Simulation summary

Task: estimate the LDA result for Cu substituting for Fe in Heusler FeCo2Ge (Fm-3m) (1 in 8).
Answer: density of states within about 0.4 eV of the Fermi level 1.134 states/eV per atom, spin polarisation near the Fermi level -60.40 %, net spin moment of the cell 37.17 μB and largest spin moment on one atom 2.718 μB

Task: estimate the HSE06 result for Na₂Li₂NpO₅ (Cm).
Answer: magnetic moment 0.1 μB/atom

Q: What does PBEsol give for a neutral vacancy on the Hf sublattice (V_Hf) (site 1 of 3) in Hf₅CrN₆ (P2/m) (24 atoms/cell)?
A: The mean outward shift of the defect site's first shell of neighbours is 0.070 Å and the largest shift of a host atom is 0.133 Å.

Task: estimate the Hartree-Fock result for Ca₂C₃ (Pnnm).
Answer: elastic Debye temperature 403.9 K

Q: What does r2SCAN give for a neutral vacancy on the In sublattice (V_In) in InGa₂As₂Sb (Cm) (36 atoms/cell)?
A: The calculated widest gap near the Fermi level is 0.363 eV and the calculated gap between filled and empty levels is 0.000 eV.

Task: estimate the vdW-DF-cx result for a (110) film of ZrAg4 (about 14 Å thick ({210} on the underlying cubic axes)).
Answer: work function 4.3 eV

Task: estimate the TM result for VTaC₂ (C2/m).
Answer: density of states within about 0.4 eV of the Fermi level 0.443 states/eV per atom

Q: What does PBEsol give for Lu substituting for U (Lu_U) in UAu₂Al₂ (Cmme) (1 out of 6) (remark: not the ground state)?
A: The substitution energy is -1.9 eV.

Q: What does PBEsol give for the (001) MgFeF₄ surface (C2/c) (film 3.6 angstroms in thickness)?
A: The ionization potential is 5.2 eV.

Task: estimate the HSE06 result for the (110) Ta₅Mo₄Ni surface (P4/mmm) (film 9.0 angstroms in thickness) (remark: doubtful: it includes the strain energy of another functional's geometry).
Answer: surface energy 2.8 J/m2

Q: What does r2SCAN give for the (111) Ca₂Rh₆B surface (Fm3̄m) (film 18.7 angstroms in thickness)?
A: The work function is 3.9 eV.

Q: What does HSE06 give for AgZnInTe₃ (Cm)?
A: The volume is 32 Å³/atom.

Q: What does HSE06 give for the (100) NbRu₃ surface (I4/mmm) (film 5.8 angstroms in thickness)?
A: The calculated band gap is 0.0 eV.
As measured, bulk NbRu3 (phase not stated) has a band gap of 0 eV (a metal, no gap).

Q: What does HSE12s give for a neutral B interstitial in AgCuGa (P-6m2) (36-atom cell)?
A: The density of states within about 0.4 eV of the Fermi level is 0.237 states/eV per atom.

Task: estimate the PBEsol result for the (0001) CaMg₃Cu₃ surface (P6₃/m) (film 6.3 angstroms in thickness).
Answer: work function 3.7 eV

Task: estimate the HISS+SOC result for the (010) CaMg₅Se₆ surface (C2/m) (film 11.7 angstroms in thickness).
Answer: calculated band gap 2.3 eV

Task: estimate the r2SCAN result for Ba substituting for La in La3Pd4 (R-3) (1 in 12).
Answer: density of states within about 0.4 eV of the Fermi level 0.543 states/eV per atom

Q: What does r2SCAN give for a neutral vacancy on the Sr sublattice (V_Sr) (next to 4 Ag and 3 Ga) in Sr₂AgGa (P2₁/m) (32 atoms/cell)?
A: The mean outward shift of the defect site's first shell of neighbours is 0.053 Å and the largest shift of a host atom is 0.188 Å.

Q: What does SevenNet-0 (machine-learned potential) give for CrAu₈Ag₂ (P1̄) (remark: not the ground state)?
A: The formation energy is 0.0 eV/atom.

Task: estimate the PET-OMat-S (machine-learned potential) result for MgHfSb (Fmmm).
Answer: shear modulus (Hill average) 33.25 GPa, Young's modulus (Hill average) 86.43 GPa, Poisson's ratio (Hill average) 0.300, longitudinal speed of sound in a polycrystal 3.875 km/s, transverse speed of sound in a polycrystal 2.073 km/s and elastic Debye temperature 241.6 K

Task: estimate the r2SCAN result for a neutral Co-on-Ta antisite defect (Co_Ta) in TaCo₂B₄ (Immm) (pure-element reservoirs, 35-atom supercell) (remark: doubtful).
Answer: formation energy 3.0 eV

Q: What does DSH give for Bi substituting for Mn (Bi_Mn) in thortveitite-type manganous pyrophosphate (1 out of 8) (remark: not the ground state)?
A: The calculated widest gap near the Fermi level is 3.120 eV, the calculated gap between filled and empty levels is 3.120 eV, the net spin moment of the cell is 36 μB and the largest spin moment on one atom is 4.577 μB.

Q: What does HSE06 give for Sc substituting for Ge (Sc_Ge) in A15 niobium-germanium (Pm3̄n) (1 out of 8)?
A: The density of states within about 0.4 eV of the Fermi level is 0.765 states/eV per atom.

Task: estimate the HSE12s result for the (010) CaYCuTe₃ surface (P2₁/m) (film 8.4 angstroms in thickness).
Answer: calculated band gap 2.1 eV